{"compound": "Ti6GaPb", "space_group": "Pm-3", "method": "DFT-PBE", "mean atomic volume [Å³/atom]": 17.5}
{"compound": "CdTe", "space_group": "I4/mmm", "method": "DFT-r2SCAN", "remark": "doubtful", "DOS within ~0.4 eV of EF [states/eV per atom]": 0.291}